Simulation summary

Q: What does LDA give for ordered W0.5Mo0.5SSe (Cm)?
A: The directionally averaged hole effective mass (harmonic mean) is 0.834 m_0.

Task: estimate the r²SCAN result for Ga2InSc2YN6 (Cm) (remark: doubtful).
Answer: directionally averaged hole effective mass (harmonic mean) 0.647 m_0